amorphous InGaZnO4 (cooled at 270 K/ps), O atom (neighbours Ga at 1.90 Å (which has 4 O), Ga at 1.95 Å (4 O), Zn at 2.09 Å (4 O), In at 2.27 Å (2 O); 2.98 Å from the defect) at an O vacancy holding one H (charge -1; as H on metal; the missing O was bonded to 2 In and 2 Zn; nearest metals Zn at 1.7 Å, Zn at 1.9 Å, In at 2.7 Å, In at 2.7 Å and Ga at 3.2 Å) | LAK on r2SCAN geometries (remark: such values missed their lab check; a learned potential made the glass; metals trap two of the electrons, and in HSE06 such forms are almost never as stable as charge +1; includes a lasting rearrangement of the glass) | ¹⁷O NMR quadrupolar coupling parameter C_Q: 2.69 MHz | asymmetry parameter of the nuclear quadrupole interaction: 0.42